Within PBEsol, Mg3La3CuAu2Zn3 [Imm2] is found to have an enthalpy of formation of -0.41 eV per atom.

Within optB88-vdW, HfZr<sub>2</sub>BC [C2/c, no. 15] is found to have a volume of 16.2 Å³/atom.

Within HSE06, CdHg3SSeTe2 [Amm2] is found to have a calculated energy band gap of 0.20 eV.

Within PBEsol, In<sub>3</sub>BiTa<sub>4</sub>O<sub>16</sub> [P1, no. 1] is found to have a G<sub>Hill</sub> of 61.50 GPa, a Hill Young's modulus E<sub>H</sub> of 162.6 GPa, a highest Gamma-point phonon wavenumber of the calculated cell of 849.0 cm-1, a Poisson's ratio ν<sub>H</sub> in the Hill approximation of 0.322, a speed of sound (longitudinal, polycrystalline) of 5.235 km/s and a polycrystalline shear wave velocity of 2.685 km/s.

MoW<sub>3</sub>O<sub>12</sub> [Pm, no. 6] was studied in MVS (remark: doubtful), where its m<sub>h</sub>* (harmonic average over directions) equals 1.516 m_e.

LaPtAuIn [R3m, no. 160] was studied in r2SCAN+SOC, where its DOS near E<sub>F</sub> (about ±0.2 eV) equals 0.521 states/eV per atom and its average electron speed at the Fermi level equals 5.936 10⁵ m/s.

GeSiC [P3m1, no. 156] (-2% uniaxial strain along [0001]) was studied in MACE-MPA-0 (machine-learned potential), where its volume equals 14.0 Å³/atom.

Within PBEsol, RhNiCu<sub>2</sub> [Fm-3m, no. 225] is found to have a largest local magnetic moment (spin contribution) of 0.605 μB, a direction-averaged ω<sub>p</sub> of 4.720 eV and an orientation-averaged ρλ product of 7.457 10⁻¹⁶ Ω m².

Within HISS+SOC, SrPdP [P6<sub>3</sub>/mmc, no. 194] is found to have a DOS near E<sub>F</sub> (about ±0.2 eV) of 0.217 states/eV per atom.

Ca2ScTaO6 [P4/mmm] was studied in r2SCAN, where its electron effective mass m* equals 0.62 m_e.

BaSiCl6 [Fm-3m] was studied in r2SCAN, where its volume equals 36.3 Å³/atom.

NaRuF6 [R-3] was studied in AM05, where its frequency of the lowest Γ-point optical mode (negative values denote imaginary frequencies) equals 79.20 cm-1.